Simulation summary

Within DFT-PBE, Pb7Sn (P3m1) is found to have a lowest optical phonon at the zone centre (negative if imaginary) of 12.46 cm⁻¹.